Calculated properties

| Crystal | Symmetry | System | Functional | Remark | Result |
|---|---|---|---|---|---|
| titanium phosphide | #194 | neutral vacant titanium site, at the Ti-rich extreme | r2SCAN meta-GGA | - | E_form 3.58 eV |
| stannite Ag2CdSnS4 | - | vacant tin site | r2SCAN+rVV10 with HSE06 band edges | further charges may be stable | no-phonon line energy for electron trapping by the defect in charge state +1 0.72 eV; lattice relaxation energy for electron capture by the +1 charge state 0.94 eV; avg. phonon energy (e⁻ capture at q = +1) 16 meV; classical NMP barrier (e⁻ capture, initial charge state +1) 0.01 eV |
| Fe0.5Ni0.5Al | #221 | randomly mixed alloy | r2SCAN meta-GGA | - | E_mix 1.9 meV/atom; Ω (regular solution model) 0.015 eV per shared site; volumetric mass density 5.82 g/cm3; volume expansion relative to Vegard's rule -1.3 % |
| Sc(TeO3)F | #52 | tellurium-on-scandium antisite, 4d site at (0.07, 0.25, 0.25) | r2SCAN with HSE06 band edges | further charges may be stable | photoluminescence linewidth at room temperature for recombination of a valence-band hole with the defect in charge state -1 0.68 eV |
| C16H12CoN6S2 | #15 | (110) facet, top layer S, then H and CH2, from the bulk band edges | r2SCAN+rVV10 | - | electron affinity 4.19 eV |
| Mg3SeS2 | Immm | V on Mg's site, site 4i at 0 0 0.33, in the growth that favours it most | r2SCAN with HSE06 band edges | - | defect formation energy at the valence band maximum (q = +3) -0.69 eV; defect formation energy at the valence band maximum (q = +2) -0.95 eV; defect formation energy at the valence band maximum (q = +1) -0.81 eV; defect formation energy at the valence band maximum (q = 0) 0.31 eV; defect formation energy at the valence band maximum (q = -1) 4.25 eV |
| Zr6N | #162 | (10-10) facet, top layer 2 Zr, then Zr2N | r2SCAN meta-GGA | - | vertical relaxation of surface zirconium (negative towards the centre of the slab) -0.12 angstrom |
| GaAl3N4 | P-43m | - | r2SCAN meta-GGA | - | average volume per atom 10.7 Å^3/atom |
| double perovskite Sr2CoNbO6 | #225 | (311) facet, top layer half a plane of Nb, then SrO3 | r2SCAN+U | - | vertical relaxation of surface niobium (negative towards the centre of the slab) -0.21 angstrom |
| AgRuF7 | #14 | neutral vacant fluorine site, lattice site 4e, (x, y, z) = (0.03, 0.62, 0.73), at the F-rich chemical potential | r2SCAN+rVV10 | - | energy of formation with atoms fixed at their unrelaxed positions 2.16 eV; Δμ_tot 1 Bohr magnetons |
| SrCaI2Br2 | #12 | - | HSE06 hybrid DFT | - | calculated 1L band gap 5.48 eV |
| ScPSe3S | #2 | interstitial selenium | HSE06 hybrid DFT | - | E(2+/+) - E_VBM 0.58 eV; E_CBM - E(2+/+) 1.42 eV; E(+/0) - E_VBM 0.75 eV; E_CBM - E(+/0) 1.25 eV; E(0/-) - E_VBM 1.71 eV; E_CBM - E(0/-) 0.29 eV |